Simulation summary

1. ZrSi2 (zirconium silicide) (Cmcm, No. 63), interstitial fluorine (F_{i}) diffusion, rate-limiting transition state for 3D diffusion, F with 2 Si and 2 Zr neighbors: r2SCAN meta-GGA d_min(F-Si) 1.79 Å, d_min(F-Zr) 2.18 Å, d(F–nearest ideal Si site) 1.45 Å, site-to-site distance d for the F jump 1.14 Å
2. hexafluoroacetylacetone (enol) adsorbed on fluorinated rutile TiO2(110), with 5.2 terminal F and 5.2 bridging F per nm², undissociated, 0.87 molecules/nm²: r2SCAN+rVV10 (remark: the surface is metastable, as it has a lower form) slab deformation energy 0.01 eV, energy cost of distorting the adsorbate from its free geometry to its adsorbed geometry 0.01 eV, interaction term of the adsorption energy, with adsorbate and surface in their deformed geometries -0.61 eV, nonlocal vdW term of the adsorption energy -0.46 eV
3. amorphous oxide of In and Zn in the atomic ratio 1:3, Zn atom (bonded to 4 O; 3.14 Å from the defect) at an O vacancy with one H 3.4 Å away (charge -1; as H on metal; the missing O was bonded to 4 Zn; the metals nearest to the vacant site are In at 1.8 Å, Zn at 1.9 Å, Zn at 1.9 Å, Zn at 2.7 Å and Zn at 3.1 Å): HSE06 on r2SCAN geometries (remark: such values missed their lab check; a learned potential made the glass; it may ionize in a larger cell; metals trap two of the electrons, and in HSE06 such forms are almost never as stable as charge +1) ⁶⁷Zn NMR quadrupolar coupling parameter C_Q 10.7 MHz
4. wet-etch scission of the Si-N bond in the silicon-rich nitride cluster Si(SiH3)3-NHSiH3 by HF2⁻, extra explicit waters: 3, etchant: 1 M, mechanism: associative: ωB97M-V/C-PCM//B3LYP-D4 (remark: this method missed its lab check; no saddle was found, so a constrained structure stands in for it) ΔG of TS2 vs. separated reactants (Si–N cleavage, 25 °C) 24.2 kJ mol⁻¹
5. clean β-Mo2N(001) surface, etch step *Mo + *NH2 + HF(g) → *Mo-F + NH3(g) (HF turning NH2 into NH3; once the site has reacted with 2 HF), 1.44 nm² slab cell: RPBE//r2SCAN+rVV10 (remark: not checked against measurements; its electronic state is in doubt; r2SCAN+rVV10's magnetism here may be an artefact; the surface is metastable, as it has a lower form) pre-reaction adsorption energy, negative for a bound state -0.33 eV, reaction energy at infinite separation of both reactants and products 0.11 eV, reaction energy ΔE = E(separated products) − E(separated reactants), best site found -0.17 eV, E(adsorbed products) − E(separated reactants) -1.02 eV
6. (hexafluoroacetylacetonato)(1,5-cyclooctadiene) Cu H-loss step Cu(hfac)(cod)* → Cu(cyclo[CCH2CH2CHCHCH2CH2CH])(hfac)* + H* on Al-terminated θ-CuAl2(001) precovered with 3.8 CH3 per nm², 1.83 nm² cell, cod: 1,5-cyclooctadiene, hfac: hexafluoroacetylacetonate: rev-vdW-DF2 (remark: this method missed its lab check on clean surfaces' barriers; the surface itself rearranges; the search may have missed a lower arrangement of the layer; the barrier may be too low, as DFT didn't follow the whole path; the clean surface was searched harder than the layer; the clean surface's value is doubtful; it binds differently on the clean surface) change in transition-state energy from the clean surface, with both energies relative to the gas -0.37 eV
7. GaN(0001), with three F for every four top Ga atoms, etch step *GaF2 + *N + HF(g) + H2O(g) → *GaF2-F + *N-H + H2O(g), where F is shared with Ga (HF splitting its H-F bond over GaF2 and N, with H2O as the proton's relay), 1.05 nm² cell: rev-vdW-DF2//r2SCAN+rVV10 (remark: not checked against measurements; the polar slab has an unscreened field) total adsorption energy of both molecules before reaction, negative if bound -2.77 eV
8. amorphous 2:3:1 indium-gallium-zinc oxide, H atom (of a hydroxyl; nearest O at 0.989 and 1.70 Å; its O has Ga at 1.87 Å (which has 4 O), In at 2.19 Å (6 O)) at interstitial H (charge -1; as a hydroxyl; nearest metals Ga at 2.5 Å, In at 2.7 Å, In at 2.8 Å, In at 3.0 Å and Ga at 3.0 Å): HSE06 on r2SCAN geometries (remark: such values missed their lab check, which had only other elements; a learned potential made the glass; it may ionize in a larger cell; metals trap two of the electrons, and in HSE06 such forms are almost never as stable as charge +1) ²H quadrupole coupling constant C_Q 0.216 MHz, EFG asymmetry parameter η 0.06
9. neutral Ge–Si bond hydrolysis in GeH2(SiH3)–SiH3 (SiGe cluster model) in water, with 1 more explicit water, in pure H2O, direct path bypassing any adduct: PBE0-D3(BJ)/SMD//B3LYP-D4 (remark: this method missed its lab check) G(reactant complex) − G(separated reactants) at 25 °C 16.4 kJ mol⁻¹, free energy of activation (ΔG‡) measured from the separate reactants for Ge-Si bond rupture accompanied by Ge-O bond formation and hydrogen transfer at 25 °C 201.0 kJ mol⁻¹, ΔG(separated reactants → product complex) at 25 °C 41.6 kJ mol⁻¹
10. amorphous In-Ga oxide (In:Ga = 1:2), In atom (bonded to 6 O; to 5 O without the defect; 3.38 Å from the defect) at interstitial H (charge +1; as a hydroxyl; nearest metals Ga at 2.4 Å, In at 2.6 Å, Ga at 3.1 Å, Ga at 3.2 Å and In at 3.2 Å): r2SCAN meta-GGA (remark: not checked against measurements; a learned potential made the glass; includes a lasting rearrangement of the glass; without the cell's charged background, about 0.2 eV higher per unit of positive charge; with the core hole its sign may differ) In 1s binding energy shift in the initial-state approximation, relative to the In mean in the pristine film 0.20 eV, initial-state indium 1s core-electron binding energy minus that of the same atom without the defect -0.02 eV
11. Si(100)-(2×1), with one H on each dimer atom, etch step (*Si)2(*SiH)SiH + H(g) → (*Si)2SiH2 + *SiH (H• breaking the Si-Si dimer bond; doped with P; P in place of a subsurface Si, two bonds from the site), 1.18 nm² cell: r2SCAN+rVV10 (remark: not checked against measurements; a state is metallic, and so sensitive to the k-mesh) reaction energy at the most favourable site found (product relative to separated reactants) -1.91 eV
12. ferroelectric LiTaO3 (R3c), Fe on Li's site, with the pure elements as reservoirs: HSE06 hybrid DFT (remark: a hybrid suits this metal reservoir poorly; not checked against measurements) defect formation energy at mid-gap 0.47 eV, favoured charge state with the Fermi energy at the middle of the band gap 2 e, defect formation energy ΔHD,q (q = +4, EF = EV) -6.59 eV, defect formation energy ΔHD,q (q = +2, EF = EV) -4.95 eV, defect formation energy ΔHD,q (q = +1, EF = EV) -1.84 eV, defect formation energy ΔHD,q (q = 0, EF = EV) 3.25 eV
13. the reaction CH3CH(CH3)OH* → CH3C(CH3)OH* + H* on Ir(111) precovered with 1.9 hfac per nm², 1.61 nm² cell, hfac: hexafluoroacetylacetonate: harmonic transition-state theory on RPBE//rev-vdW-DF2 (remark: the barrier may be too low, as DFT didn't follow the whole path; may be too fast, as any rise to the separated fragments isn't counted; the reactant is unbound in this method, so this means little) log10 of the forward rate constant in s⁻¹ at 200 °C 13.0, log10 of the forward rate constant in s⁻¹ at 300 °C 13.1, log10 of the forward rate constant in s⁻¹ at 400 °C 13.1
14. amorphous oxide of Ga and Zn in the atomic ratio 1:2, Ga atom (bonded to 4 O; 3.52 Å from the defect) at an O vacancy with one H 4.0 Å away (charge -1; as H on metal; the missing O was bonded to 1 Ga and 2 Zn; the metals nearest to the vacant site are Zn at 1.4 Å, Zn at 1.7 Å, Ga at 2.1 Å, Ga at 3.1 Å and Zn at 3.2 Å): HSE06 on r2SCAN geometries (remark: such values missed their lab check; a learned potential made the glass; metals trap two of the electrons, and in HSE06 such forms are almost never as stable as charge +1) ⁷¹Ga quadrupolar coupling constant C_Q 14.8 MHz
15. hydroxylated α-Al2O3(0001) with 15.3 bridging OH/nm², reaction O-H* + Co(iPr-amd)2 → O-Co(iPr-amd)* + HiPr-amd (first ligand exchange; iPr-amd = N,N'-diisopropylacetamidinato), in-plane supercell area 1.37 nm²: ωB97M-V//r2SCAN+rVV10 (remark: not checked against measurements; a bond of the adsorbed molecule has already changed) adsorption energy prior to reaction, negative for binding -1.47 eV
16. the reaction Hf(NH3)Cp2* → Hf(NH2)Cp2* + H* on Hf/N-terminated HfN(100): RPBE//rev-vdW-DF2 (remark: this method puts whole depositions too far uphill) reaction energy E_rxn, non-interacting separate adsorbates -1.45 eV